{"formula": "C8Hf3Si5", "sg": "P-4, no. 81", "xc": "rSCAN", "mean electron mass [m_e]": 0.50}
{"formula": "AlGaO3", "sg": "Cm, no. 8", "case": "under biaxial strain of +1.5% in the (100) plane", "xc": "DFT-PBEsol", "mean electron mass [m_e]": 0.31}
{"formula": "ordered W0.75Mo0.25S2", "sg": "Imm2, no. 44", "case": "uniaxial ε_[100] = +2%, ε_⊥ = 0", "xc": "vdW-DF-cx", "remark": "doubtful", "mean electron mass [m_e]": 0.56}
{"formula": "ordered PbS0.6Te0.4", "sg": "I-4m2, no. 119", "xc": "DFT-PBE", "remark": "doubtful", "mean electron mass [m_e]": 0.66}
{"formula": "O4SiTi", "sg": "P2, no. 3", "case": "under biaxial strain of +3% in the (100) plane", "xc": "DFT-PBEsol", "remark": "doubtful", "mean electron mass [m_e]": 5.49}
{"formula": "ordered Sn0.25Ge0.25Si0.5O2", "sg": "P3m1, no. 156", "xc": "DFT-r2SCAN", "mean electron mass [m_e]": 0.59}
{"formula": "O6PbSnTi2", "sg": "P4mm, no. 99", "case": "+1.5% biaxial (110) strain at constant perpendicular cell length", "xc": "DFT-r2SCAN", "remark": "doubtful", "mean electron mass [m_e]": 1.09}
{"formula": "HfO6SnSr2", "sg": "I4/m, no. 87", "xc": "DFT-PBEsol", "mean electron mass [m_e]": 0.37}
{"formula": "double perovskite MoNiO6Sr2", "sg": "I4/m, no. 87", "xc": "DFT-r2SCAN", "mean electron mass [m_e]": 1.20}
{"formula": "Hf2S6Sn", "case": "2D slab", "xc": "DFT-PBEsol", "mean electron mass [m_e]": 0.44}
{"formula": "In3O14Si2Sr3Ta", "sg": "P321, no. 150", "xc": "DFT-r2SCAN", "mean electron mass [m_e]": 0.49}
{"formula": "TaNb2PO10", "sg": "P4mm", "xc": "DFT-PBE", "mean electron mass [m_e]": 0.37}
{"formula": "CoSiV", "sg": "F-43m, no. 216", "case": "under biaxial strain of -1% in the (001) plane", "xc": "DFT-PBEsol", "remark": "doubtful", "mean electron mass [m_e]": 0.29}
{"formula": "Bi2GeTe4", "case": "2D slab", "xc": "DFT-PBE", "mean electron mass [m_e]": 0.09}
{"formula": "S8Sn3Zr", "case": "2D slab, in-plane ε_xx = ε_yy = +1.2%", "xc": "DFT-r2SCAN", "mean electron mass [m_e]": 0.39}
{"formula": "GeSi13", "sg": "R3m, no. 160", "xc": "DFT-PBE", "mean electron mass [m_e]": 0.27}
{"formula": "Br2O11Te6", "sg": "Cmcm, no. 63", "xc": "DFT-PBE", "mean electron mass [m_e]": 0.86}
{"formula": "H6LaO6Y", "sg": "P-6, no. 174", "case": "under biaxial strain of -1.2% in the (0001) plane", "xc": "DFT-PBEsol", "mean electron mass [m_e]": 0.54}
{"formula": "ordered AlTe0.5Se0.25S0.25", "sg": "P3m1, no. 156", "case": "uniaxial strain ∥ [1-100]: +2%", "xc": "GLLB-SC", "mean electron mass [m_e]": 0.43}
{"formula": "Hf2O8SiZr", "sg": "P2, no. 3", "xc": "SCAN", "mean electron mass [m_e]": 0.92}
{"formula": "SrPbO2", "sg": "Pma2", "xc": "revPBE+D3(BJ)", "mean electron mass [m_e]": 0.22}
{"formula": "Al3AsP2", "sg": "P3m1, no. 156", "xc": "r2SCAN+D3(BJ)", "mean electron mass [m_e]": 0.32}
{"formula": "KLaMgMoO6", "sg": "F-43m, no. 216", "xc": "DFT (LDA)", "mean electron mass [m_e]": 1.00}
{"formula": "AlLaS8Ta2", "sg": "Cm, no. 8", "xc": "r2SCAN+rVV10", "mean electron mass [m_e]": 0.80}
{"formula": "O3W", "sg": "Pm-3m, no. 221", "case": "under biaxial strain of -0.5% in the (001) plane", "xc": "DFT-r2SCAN", "remark": "doubtful", "mean electron mass [m_e]": 0.26, "experiment": "unstrained O3W (P21/c): electron mass 0.9 m_e (298 K, approximate value)"}
{"formula": "MgO", "xc": "PBEsol+D3", "mean electron mass [m_e]": 0.33}
{"formula": "Li2O4S", "sg": "Fddd, no. 70", "xc": "DFT-PBE", "mean electron mass [m_e]": 0.63}
{"formula": "GeSb2Se2Te2", "case": "2D slab", "xc": "DFT (LDA)", "mean electron mass [m_e]": 0.10}
{"formula": "Ba2O9SrTi3", "sg": "P4mm, no. 99", "xc": "DFT-PBEsol", "mean electron mass [m_e]": 0.58}
{"formula": "MgCd2Hg3S6", "sg": "P3m1", "xc": "DFT-PBEsol", "mean electron mass [m_e]": 0.06}
{"formula": "ordered Bi2S1.5Te1.5", "case": "2D slab, uniaxially strained in-plane by +2%, normal to a shortest lattice vector", "xc": "DFT-PBE", "mean electron mass [m_e]": 0.12}
{"formula": "21R-CSi", "sg": "R3m, no. 160", "case": "+1.6% biaxial (10-10) strain at constant perpendicular cell length", "xc": "WC", "mean electron mass [m_e]": 0.45, "experiment": "unstrained CSi (α, wurtzite, P63mc): electron mass 0.6 m_e"}